## AlB2-type DyGa₂
r²SCAN results
N(EF): 0.35 per eV per atom

## RuIrCu (P4/nmm)
r²SCAN results
average volume per atom: 13.2 A^3/atom